F-containing a-HfO2 after O → 2 F exchange at 5.0 O/nm² (rearranged structure) (A = 1.20 nm² per surface cell) was studied in HSE06//r2SCAN+rVV10 (remark: a rebuilt layer, which a real surface needn't reach; one patch of a glass that a learned potential made), where its vacuum level shift relative to the unmodified surface, referenced to the electrostatic potential deep in the slab equals 0.82 eV. Within RPBE//r2SCAN+rVV10, β-Si3N4(0001) with 6.0 F and 6.0 NH per nm², after adsorbing 2.7 HF per nm² (1.50 nm² cell) (remark: a rebuilt layer, which a real surface needn't reach) is found to have a vacuum level shift relative to the unmodified surface, referenced to the electrostatic potential deep in the slab of -0.03 eV. Within HSE06//r2SCAN+rVV10, initially bare Si(100), with buckled dimers (p(2×2)), after adsorbing 5.1 H per nm² (1.18 nm² cell) (remark: r2SCAN+rVV10 missed its lab check on level shifts) is found to have a vacuum level shift relative to the unmodified surface, referenced to the electrostatic potential deep in the slab of -0.30 eV. chlorine-exchanged hydroxylated α-Al2O3(0001) (15.3 bridging OH nm⁻², 5.1 nm⁻² of them replaced by Cl) (A = 1.37 nm² per surface cell) was studied in HSE06//r2SCAN+rVV10 (remark: a rebuilt layer, which a real surface needn't reach), where its vacuum level shift relative to the unmodified surface, referenced to the electrostatic potential deep in the slab equals 2.69 eV. hydroxylated anatase TiO2(001) (4.7 terminal OH nm⁻²) after exchange of 3.1 OH nm⁻² for Br (A = 1.28 nm² per surface cell) was studied in HSE06//r2SCAN+rVV10, where its vacuum level shift relative to the unmodified surface, referenced to the electrostatic potential deep in the slab equals 0.55 eV.